First-principles data

formula, space group, case, method, result
SeTe2, P1, -, HSE06+D3, longest distance from Se to its first shell of neighbours 2.593 Å
InSe, C2/m, -1.5% uniaxial strain along [001], HSE06+D3, longest distance from Se to its first shell of neighbours 2.672 Å; mean transverse strain 0.205 %
elemental selenium, C2/m, P = 2 GPa, r2SCAN+D3(BJ), longest distance from Se to its first shell of neighbours 2.156 Å; change in volume -10.09 %
Hg2Zn2Se3Te, Cm, ε_biax = +2.4% in the (001) plane, r2SCAN meta-GGA, longest distance from Se to its first shell of neighbours 2.712 Å; strain normal to the (001) plane -2.800 %
CdZn2Se3, Imm2, P = 4 GPa, r2SCAN meta-GGA, longest distance from Se to its first shell of neighbours 2.600 Å; change in volume -5.671 %
orthorhombic copper germanium selenide, -, ε_biax = +0.5% in the (010) plane, r2SCAN meta-GGA, longest distance from Se to its first shell of neighbours 2.512 Å; strain normal to the (010) plane -0.361 %
ScSb2Se2S2Br, C2/m, "ε_[010] = -2%, uniaxial", r2SCAN+D3(BJ), longest distance from Se to its first shell of neighbours 2.711 Å; mean transverse strain 0.853 %
Cs4Pt2S2TeSe, Cm, P = 8 GPa, r2SCAN meta-GGA, longest distance from Se to its first shell of neighbours 2.462 Å; change in volume -16.71 %
Sc3GeSe2, Immm, "ε_[100] = -3%, uniaxial", r2SCAN meta-GGA, longest distance from Se to its first shell of neighbours 2.781 Å; mean transverse strain 0.759 %
Hf2TiSe3S3, P1, P = 3 GPa, r2SCAN+D3(BJ), longest distance from Se to its first shell of neighbours 2.646 Å; change in volume -6.959 %
CuAg3Si2Se6, P1, at 0.5 GPa, HSE06 hybrid DFT, longest distance from Se to its first shell of neighbours 2.720 Å; change in volume -0.958 %
Sn3S4Se2, C2/m, "ε_[010] = -3%, uniaxial", r2SCAN+D3(BJ), longest distance from Se to its first shell of neighbours 2.712 Å; mean transverse strain 0.768 %
PdSe2F, C2221, +2% uniaxial strain along [100], r2SCAN meta-GGA, longest distance from Se to its first shell of neighbours 2.828 Å; mean transverse strain -0.650 %
Sc2Se2Te, Immm, +1% biaxial strain in the (100) plane, r2SCAN meta-GGA, longest distance from Se to its first shell of neighbours 2.729 Å; strain normal to the (100) plane -0.477 %
Hg2Cd2Se3Te, Pm, ε_biax = -0.75% in the (100) plane, r2SCAN meta-GGA, longest distance from Se to its first shell of neighbours 2.695 Å; strain normal to the (100) plane 0.649 %
Cu2InGaSe2S2, Fmm2, "ε_[010] = -1.5%, uniaxial", r2SCAN meta-GGA, longest distance from Se to its first shell of neighbours 2.582 Å; mean transverse strain 0.454 %
Se2S, C2, ε_biax = +0.5% in the (010) plane, HSE06+D3, longest distance from Se to its first shell of neighbours 2.349 Å
CdHg5Se2Te4, Cm, P = 2 GPa, r2SCAN meta-GGA, longest distance from Se to its first shell of neighbours 2.693 Å; change in volume -4.115 %
TlGaSSe, C2/m, "ε_[100] = +1.5%, uniaxial", r2SCAN+rVV10, longest distance from Se to its first shell of neighbours 2.837 Å; mean transverse strain -1.051 %
Sn2S3Se, P-1, ε_biax = +1.6% in the (100) plane, r2SCAN+D3(BJ), longest distance from Se to its first shell of neighbours 2.703 Å; strain normal to the (100) plane -1.231 %
stannous selenide, Fmm2, -, rVV10, longest distance from Se to its first shell of neighbours 3.160 Å
AlInGa2S4Se2, P1, +1.6% uniaxial strain along [010], HSE06 hybrid DFT, longest distance from Se to its first shell of neighbours 2.503 Å; mean transverse strain -0.331 %
LaAuSe2, C2/m, ε_biax = -2% in the (001) plane, r2SCAN meta-GGA, longest distance from Se to its first shell of neighbours 2.418 Å; strain normal to the (001) plane 1.996 %
Mg4ZnS2Se3, Imm2, ε_biax = +0.75% in the (001) plane, r2SCAN meta-GGA, longest distance from Se to its first shell of neighbours 2.576 Å; strain normal to the (001) plane -1.028 %